Computed values

We ran PBE+rVV10L on Mg6S5Se [P3m1] (remark: doubtful: it includes the strain energy of another functional's geometry) and found that its E_form is -1.42 eV/atom.